the zinc indium oxide Zn₃In₂O₆ (space group R3m, no. 160) (+1.5% (0001) biaxial strain) was studied in DFT-HSE06, where its unit-cell parameter a equals 3.458 Å, its c equals 41.36 Å, its density ρ equals 6.067 g cm⁻³, its average nearest-neighbor distance ⟨dNN⟩ equals 2.010 Å, its shortest bond length from In to its first coordination sphere equals 1.997 Å and its d_max from In to its first coordination shell equals 2.241 Å.

SrSi (space group Pnma) was studied in HSEsol, where its DOS near EF (about ±0.2 eV) equals 0.233 states/eV per atom.

the chromium boride CrB₄ (space group Immm, no. 71) (-1.6% (001) biaxial strain) was studied in r²SCAN+rVV10, where its DOS near EF (about ±0.2 eV) equals 0.079 states/eV per atom, its elastic strain energy equals 8.251 meV atom⁻¹ and its mean biaxial stress (tension positive) equals -11.68 GPa.

Within PET-OMAD-S (machine-learned potential), Ag₂AuCu₂ intermetallic (space group Cm, no. 8) is found to have a G_VRH of 33.42 GPa, an E_VRH of 92.82 GPa, a maximum zone-centre vibrational frequency of the computational cell of 187.2 cm⁻¹, an alloy formation enthalpy from the C2/m parent compounds Au₃Cu₂ and Ag₃Cu₂ of -19.41 meV atom⁻¹, a polycrystalline Poisson's ratio ν (Hill average) of 0.389 and a longitudinal acoustic velocity (polycrystalline average) of 3.875 km/s.

BeCdSeTe (space group Pmm2) (+1% biaxial strain in the (100) plane) was studied in DFT-r2SCAN, where its lowest zone-center optical phonon frequency (negative if imaginary) equals 67.45 cm⁻¹.

the molybdenum hafnium tantalum carbide MoHfTaC₃ (space group Imm2, no. 44) was studied in DFT-HSE06, where its E_form equals -0.55 eV atom⁻¹.

Within r²SCAN+SOC, the hafnium sulfide HfS (space group I4₁md, no. 109) (-1% (001) biaxial strain) is found to have a mean atomic volume of 16.9 Å^3/atom.

the sodium gold hydride Na₂AuH₅ (space group I4mm, no. 107) was studied in PBEsol+D3, where its conduction-band effective mass equals 0.44 m₀.

the hafnium molybdenum tin sulfide HfMoSn₂S₈ (space group C2/m, no. 12) was studied in DFT-r2SCAN (remark: without LO-TO splitting), where its maximum zone-center phonon frequency (no LO-TO splitting) equals 340 cm⁻¹.

Within r²SCAN+D3(BJ)-ATM, the barium ruthenium indium oxide Ba₂RuInO₆ (space group Fm-3m, no. 225) (remark: not the ground state) is found to have a maximum local spin moment of 1.755 μ_B.

Within DFT-r2SCAN, In₂NP (space group P3m1, no. 156) (-0.75% (0001) biaxial strain) is found to have a lowest zone-center optical phonon frequency (negative if imaginary) of 41.82 cm⁻¹.

Within DFT-PBEsol, ZrNi2P2 (space group I4/mmm) (+1% biaxial strain in the (100) plane, other dimensions held) (remark: without LO-TO splitting) is found to have a maximum zone-center phonon frequency (no LO-TO splitting) of 414 cm⁻¹.

L12 AlCu₃ (space group Pm-3m, no. 221) was studied in optB88-vdW, where its E_form equals -0.19 eV atom⁻¹. Measurements on AlCu3 (phase not stated) find a formation enthalpy of -16.8 kcal/mol (298 K).

the yttrium zirconium nitride YZr₃N₄ (space group Pm-3m, no. 221) was studied in DFT-PBEsol, where its ρ(300 K) equals 13.6 μΩ·cm.

Within DFT-r2SCAN, Sn₂Hg₄Se₅Te (space group P3m1, no. 156) is found to have a mean atomic volume of 31.6 Å^3/atom.

RaCaSeTe (space group R3m) was studied in DFT-r2SCAN, where its maximum zone-centre vibrational frequency of the computational cell equals 187.3 cm⁻¹.